DFT results

| compound | system | theory | closest Mo-Ir approach [Å] | Bader charge on the molybdenum solute [e] | solute-induced expansion normal to the boundary (relative to the clean boundary) [Å] |
|---|---|---|---|---|---|
| fcc Ir Σ9 (221)[11̄0] symmetrical tilt grain boundary containing Mo | solute in place of Ir, solute density per area 2.25 nm⁻² | r²SCAN | 2.64 | 1.25 | 0.01 |